DFT results

ordered InP0.5As0.5 (P3m1, trigonal)
functional: PET-OMAD-S+D3(BJ) (machine-learned potential)
G_VRH: 26.97 GPa
Young's modulus E in the Hill approximation: 70.95 GPa
second-order elastic constant C11: 102.2 GPa
second-order elastic constant C12: 51.04 GPa
second-order elastic constant C13: 38.01 GPa
second-order elastic constant C33: 118.2 GPa

ordered RbCd4As0.5P2.5 (P2/m, monoclinic)
functional: SevenNet-l3i5 (machine-learned potential)
G_VRH: 15.65 GPa
Young's modulus E in the Hill approximation: 40.00 GPa
highest Γ-point phonon frequency of the simulation cell: 270.8 cm⁻¹
energy of mixing ΔE_mix (reference states: RbCd4As3 and RbCd4P3, both in space group R-3m): -3.305 meV per atom
polycrystalline Poisson's ratio ν (Hill average): 0.278
vL (polycrystal): 3.169 km/s

ordered K0.25Na0.75InTe2 (P422, tetragonal)
functional: PET-OMAD-S (machine-learned potential)
G_VRH: 9.40 GPa
Young's modulus E in the Hill approximation: 24.51 GPa
highest Γ-point phonon frequency of the simulation cell: 189.4 cm⁻¹
energy of mixing ΔE_mix (reference states: KInTe2 and NaInTe2, both in space group I4/mcm): 3.214 meV per atom
polycrystalline Poisson's ratio ν (Hill average): 0.304
vL (polycrystal): 2.495 km/s

Pb4Pt (Ccce, orthorhombic)
functional: PET-OMAD-S (machine-learned potential)
G_VRH: 7.84 GPa
Young's modulus E in the Hill approximation: 22.20 GPa

IrTiO4 (Cmmm, orthorhombic)
functional: MACE-MPA-0 (machine-learned potential)
G_VRH: 71.37 GPa
Young's modulus E in the Hill approximation: 192.0 GPa

ordered MgS0.75Te0.25 (Pm, monoclinic)
functional: MACE-MPA-0 (machine-learned potential)
G_VRH: 16.43 GPa
Young's modulus E in the Hill approximation: 44.16 GPa
highest Γ-point phonon frequency of the simulation cell: 349.5 cm⁻¹
polycrystalline Poisson's ratio ν (Hill average): 0.344
vL (polycrystal): 5.175 km/s
transverse elastic wave velocity in the polycrystal: 2.523 km/s

ordered MgSn0.5Si0.5O3 (Cc, monoclinic)
functional: rigid-ion Morse (force field)
G_VRH: 61.06 GPa
Young's modulus E in the Hill approximation: 157.8 GPa
highest Γ-point phonon frequency of the simulation cell: 860.3 cm⁻¹
polycrystalline Poisson's ratio ν (Hill average): 0.292
vL (polycrystal): 6.875 km/s
transverse elastic wave velocity in the polycrystal: 3.727 km/s

ordered Mg0.5Zn0.5Ge2O5 (Amm2, orthorhombic)
functional: rigid-ion Morse (force field)
G_VRH: 88.40 GPa
Young's modulus E in the Hill approximation: 229.0 GPa
highest Γ-point phonon frequency of the simulation cell: 934.0 cm⁻¹
energy of mixing ΔE_mix (reference states: MgGe2O5 and ZnGe2O5, both in space group Cmcm): 0.188 meV per atom
polycrystalline Poisson's ratio ν (Hill average): 0.295
vL (polycrystal): 7.618 km/s